Computed values

* Al4TeSe2S, sheet, +3% biaxial strain in its plane: DFT-LDA average nearest-neighbor distance 2.442 Å, distance between the outermost atomic planes 5.013 Å, min. Te–1NN distance 2.640 Å, maximum distance from Te to its first-shell neighbors 2.670 Å
* cubic GdRh3B in #221, shear strain of +4.5% between the [110] and [001] directions: DFT (PBEsol) average nearest-neighbor distance 2.245 Å, min. Rh–1NN distance 2.082 Å, maximum distance from Rh to its first-shell neighbors 2.082 Å
* WZrSe2Te2 in P3m1, on the lattice of WReSe2Te2: rev-vdW-DF2 average nearest-neighbor distance 2.681 Å, average distance from the Zr site to its 6 nearest neighbors 2.718 Å
* hexagonal Zr3Al3C5 in #194, constrained to the Ti3Al3C5 lattice: DFT (r2SCAN) average nearest-neighbor distance 2.051 Å, average distance from the Zr site to its 6 nearest neighbors 2.292 Å
* NbC in P63/mmc, on the lattice of NbN: DFT (PBEsol) average nearest-neighbor distance 2.219 Å, average distance from the C site to its 6 nearest neighbors 2.219 Å
* plumbous oxide, atomically thin sheet, uniaxial strain ε_xx = +2%, x ∥ shortest lattice vector: DFT (PBEsol) average nearest-neighbor distance 2.308 Å, distance between the outermost atomic planes 2.396 Å, min. Pb–1NN distance 2.308 Å, maximum distance from Pb to its first-shell neighbors 2.330 Å, transverse in-plane strain ε_trans -2.035 %
* hexagonal tantalum(IV) selenide in #194, constrained to the TaS2 lattice: PBE+D3(BJ) average nearest-neighbor distance 2.552 Å, average distance from the Se site to its 3 nearest neighbors 2.552 Å
* trigonal dialuminum triselenide in #164, +2.4% [1-100] uniaxial strain, lateral dimensions fixed: PBE+D3(BJ) average nearest-neighbor distance 2.511 Å, min. Se–1NN distance 2.453 Å, maximum distance from Se to its first-shell neighbors 2.810 Å
* monoclinic Hf4AuCu in #12, (001)-plane biaxial strain: -3%, cell clamped out of plane: DFT (PBE) average nearest-neighbor distance 2.829 Å, min. Cu–1NN distance 2.795 Å, maximum distance from Cu to its first-shell neighbors 3.210 Å
* trigonal ordered In0.875Al0.125P0.375Sb0.625 in #156, constrained to the In7AlAs3Sb5 lattice: DFT (PBEsol) average nearest-neighbor distance 2.674 Å, average distance from the P site to its 4 nearest neighbors 2.627 Å
* orthorhombic Pd2Pt3Ni3 in #47, constrained to the Fe2Pt3Ni3 lattice: DFT (PBEsol) average nearest-neighbor distance 2.554 Å, average distance from the Pd site to its 12 nearest neighbors 2.611 Å
* trigonal ordered Hf1.5Ti0.5AlC in #156, (10-10)-plane biaxial strain: +1.5%, cell clamped out of plane: DFT (r2SCAN) average nearest-neighbor distance 2.412 Å, min. Hf–1NN distance 2.244 Å, maximum distance from Hf to its first-shell neighbors 2.265 Å
* AuCuSn8 in C222, +1% biaxial strain in the (001) plane, other dimensions held: DFT (PBE) average nearest-neighbor distance 2.834 Å, min. Au–1NN distance 2.921 Å, maximum distance from Au to its first-shell neighbors 2.959 Å
* orthorhombic Ag3Cd3Sn2 in #25, shear strain of +2.25% between the [001] and [100] directions: DFT (PBEsol) average nearest-neighbor distance 2.893 Å, min. Sn–1NN distance 2.989 Å, maximum distance from Sn to its first-shell neighbors 3.462 Å
* Hf2SnS3Se3, atomically thin sheet: DFT (PBE) average nearest-neighbor distance 2.586 Å, distance between the outermost atomic planes 3.342 Å, lattice parameter a 3.729 Å, length of lattice vector b 19.53 Å, average distance from the Sn site to its 6 nearest neighbors 2.672 Å
* AgBiF4 in R-3m, on the lattice of NaBiF4: DFT-LDA average nearest-neighbor distance 2.306 Å, average distance from the Ag site to its 8 nearest neighbors 2.471 Å
* hexagonal ScB2N3 in #194, constrained to the AlB2N3 lattice: rev-vdW-DF2 average nearest-neighbor distance 1.798 Å, average distance from the Sc site to its 6 nearest neighbors 2.503 Å
* HfZrO4 in P-4m2, +3.38% shear strain between [110] and [001]: DFT (PBE) average nearest-neighbor distance 2.063 Å, min. Hf–1NN distance 2.056 Å, maximum distance from Hf to its first-shell neighbors 2.077 Å
* tetragonal Pt3Sb in #139, shear strain of +1.5% between the [100] and [001] directions: DFT (PBE) (remark: doubtful: the cell may not be fully relaxed) average nearest-neighbor distance 2.786 Å, min. Pt–1NN distance 2.777 Å, maximum distance from Pt to its first-shell neighbors 3.136 Å
* monoclinic GeSi2N4 in #6, +2% [010] uniaxial strain, lateral dimensions fixed: DFT-LDA average nearest-neighbor distance 1.757 Å, min. Si–1NN distance 1.721 Å, maximum distance from Si to its first-shell neighbors 1.786 Å
* MnPTe3, atomically thin sheet: DFT-LDA average nearest-neighbor distance 2.493 Å, distance between the outermost atomic planes 3.085 Å, lattice parameter a 6.610 Å, average first-shell bond length around the Te site 2.569 Å
* rhombohedral ScAl3O6 in #146, (0001)-plane biaxial strain: -1.5%, cell clamped out of plane: DFT (PBEsol) average nearest-neighbor distance 1.867 Å, min. O–1NN distance 1.841 Å, maximum distance from O to its first-shell neighbors 2.187 Å
* orthorhombic MgGaScO4 in #74, constrained to the MgGaAlO4 lattice: DFT (PBEsol) average nearest-neighbor distance 1.920 Å, average distance from the Sc site to its 6 nearest neighbors 2.030 Å
* ZrMoN2 in P3m1, +2.25% shear strain between [0001] and [1-100]: DFT (r2SCAN) average nearest-neighbor distance 2.212 Å, min. Mo–1NN distance 2.185 Å, maximum distance from Mo to its first-shell neighbors 2.230 Å
* monoclinic Ga6N5P in #8, +4.5% [010] uniaxial strain, lateral dimensions fixed: DFT (PBEsol) average nearest-neighbor distance 1.996 Å, min. P–1NN distance 2.243 Å, maximum distance from P to its first-shell neighbors 2.289 Å
* rhombohedral Pb4Sb2S5Te2 in #166, -2.4% [1-100] uniaxial strain, lateral dimensions fixed: r2SCAN+rVV10 average nearest-neighbor distance 2.921 Å, min. Sb–1NN distance 2.891 Å, maximum distance from Sb to its first-shell neighbors 2.961 Å
* MoSSe, atomically thin sheet, uniaxially strained in-plane by +0.75%, normal to a shortest lattice vector: DFT (PBEsol) average nearest-neighbor distance 2.435 Å, distance between the outermost atomic planes 3.218 Å, min. Mo–1NN distance 2.397 Å, maximum distance from Mo to its first-shell neighbors 2.516 Å, transverse in-plane strain ε_trans -0.161 %
* trigonal Mn3PtNi2Sb3 in #156, (0001)-plane biaxial strain: -3%, cell clamped out of plane: DFT (PBEsol) average nearest-neighbor distance 2.481 Å, min. Mn–1NN distance 2.467 Å, maximum distance from Mn to its first-shell neighbors 2.873 Å
* orthorhombic tridymite (silicon(IV) oxide) in #20, (100)-plane biaxial strain: -2.4%, cell clamped out of plane: DFT (PBEsol) average nearest-neighbor distance 1.612 Å, min. Si–1NN distance 1.605 Å, maximum distance from Si to its first-shell neighbors 1.624 Å
* hexagonal NbWS4 in #187, (0001)-plane biaxial strain: +1%, cell clamped out of plane: PBE+D3(BJ) average nearest-neighbor distance 2.443 Å, min. W–1NN distance 2.429 Å, maximum distance from W to its first-shell neighbors 2.429 Å
* trigonal InAl5N6 in #156, shear strain of +3.6% between the [1-100] and [11-20] directions: DFT (PBEsol) average nearest-neighbor distance 1.907 Å, min. Al–1NN distance 1.876 Å, maximum distance from Al to its first-shell neighbors 1.931 Å
* Ca2PtZn in Amm2, +1.6% uniaxial strain along [010], other dimensions held: DFT (PBE) average nearest-neighbor distance 2.828 Å, min. Zn–1NN distance 2.570 Å, maximum distance from Zn to its first-shell neighbors 2.570 Å